Calculated properties

compound, symmetry, case, theory, remark, result
orthorhombic NiGe, -, "(100) surface, d_slab = 5.4 Å", PBE, -, E_surf 1.51 J m⁻²
TiS, P-6m2, "(11-20) surface, 11.3 Å film", WC, doubtful: it includes the strain energy of another functional's geometry, E_surf 1.98 J m⁻²
Ta2VC3, "Immm, orthorhombic", "(010) surface, d_slab = 10.9 Å", r2SCAN, -, D(E) averaged from about 0.2 eV below to about 0.2 eV above EF 0.437 states/eV per atom
CaBi2, Cmcm, "(001) surface, 4.5 Å film", r2SCAN, -, E_surf 0.47 J m⁻²
CuNiSeTe, "R3m, rhombohedral", -, PBEsol, -, heat of formation -0.11 eV atom⁻¹
Sn2SiGeS8, "C2, monoclinic", -, PBE, -, heat of formation -0.37 eV atom⁻¹
Zn3SSe2, "R3, rhombohedral", -, r2SCAN, -, density ρ 4.937 g cm⁻³; mean NN distance 2.383 Å; cell length a 6.814 Å; lattice parameter c 19.38 Å; average distance between Zn and its 4 nearest neighbours 2.415 Å
Ti5Al2C3, R-3m, "In substituting for Al, 16.7% In", r2SCAN, -, D(E) averaged from about 0.4 eV below to about 0.4 eV above EF 0.308 states/eV per atom